Q: What does PBEsol+DMFT give for Y2CoNi4Si3 (P-4m2, tetragonal) (+2% [100] uniaxial strain)?
A: The largest screened d-shell local moment in the paramagnetic phase is 1.250 μ_B, the maximum instantaneous local moment of a d shell is 1.722 μ_B and the quasiparticle mass enhancement 1/Z is 2.763.

Q: What does GGA-PBEsol give for Cu2MnSiSSe3 (Cm, monoclinic)?
A: The K_0 is 75 GPa.

Q: What does DFT-LDA give for NbPt7 (Fm-3m, cubic)?
A: The electronic density of states near the Fermi level (within about 0.2 eV) is 0.998 states/eV per atom.

Q: What does GGA-PBEsol give for Mg2Mo4NiRh5 (I4/mmm, tetragonal) (under biaxial strain of -1% in the (001) plane) (remark: doubtful)?
A: The E(ε) − E(0) is 3.427 meV atom⁻¹.

Q: What does BEEF-vdW give for Tl3WO3F3 (R3, rhombohedral) (at a pressure of 4 GPa)?
A: The theoretical minimum direct band gap is 3.508 eV.

Task: estimate the DFT-LDA result for Cu4P3S4 (P-1) (-2.4% biaxial strain in the (001) plane, other dimensions held).
Answer: theoretical bandgap 1.05 eV

Task: estimate the rev-vdW-DF2 result for GePTe3 (R-3, rhombohedral).
Answer: V/N 28.7 Å³ per atom

Q: What does EAM (force field) give for WAl5 (R32) (+1% biaxial strain in the (10-10) plane)?
A: The V/N is 17.2 Å³ per atom.

Task: estimate the r²SCAN result for HfZrN2 (C2/m, monoclinic) (under biaxial strain of +1% in the (001) plane).
Answer: longest N bond length in the first coordination shell 2.337 angstrom and relative change in the (001) interplanar spacing -0.764 %

Task: estimate the mBEEF result for D019 Ni3In.
Answer: magnetization M 0.30 μB per atom

Task: estimate the SevenNet-0 (machine-learned potential) result for Pd5Ag2Te (I4mm, tetragonal) (+2.4% [001] uniaxial strain).
Answer: E(ε) − E(0) 1.641 meV atom⁻¹ and uniaxial stress σ (positive in tension) 1.239 GPa

Q: What does GW (G₀W₀@r2SCAN) give for AgGaOS (P21/c, monoclinic)?
A: The theoretical bandgap is 2.02 eV.